Calculated properties

According to vdW-DF-cx, the hexagonal Mg3Ir2CuIn3(10-10) surface (#189) (19.8 Å film) (remark: doubtful) has a density of states within about 0.2 eV of the Fermi energy of 0.404 states/eV per atom.
At the HSE06 level, tetragonal HfTaAg (#129) shows a density of states within about 0.2 eV of the Fermi energy of 0.627 states/eV per atom.
According to r2SCAN, the orthorhombic ZrCoGe(010) surface (#62) (7.8 Å film) has a density of states within about 0.2 eV of the Fermi energy of 0.773 states/eV per atom.
At the WC level, the rhombohedral YScCS(11-20) surface (#160) (8.9 Å film) shows a density of states within about 0.2 eV of the Fermi energy of 0.207 states/eV per atom.
At the HSE06 level, the hexagonal Pd2AsTe(11-20) surface (#187) (9.9 Å film) (remark: doubtful) shows a density of states within about 0.2 eV of the Fermi energy of 0.354 states/eV per atom.
At the LDA level, the rhombohedral Zr3C(11-20) surface (#166) (6.5 Å film) shows a density of states within about 0.2 eV of the Fermi energy of 1.196 states/eV per atom.
According to LDA, a thin (311)-oriented layer of ytterbium trialuminide (YbAl3) (about 8 Å thick, with Pb for the outermost Al) has a density of states within about 0.2 eV of the Fermi energy of 0.553 states/eV per atom.
According to optB86b-vdW, trigonal MgZrSb2 (#164) has a density of states within about 0.2 eV of the Fermi energy of 0.341 states/eV per atom and a Fermi-surface average of v_F of 5.387 10⁵ m/s.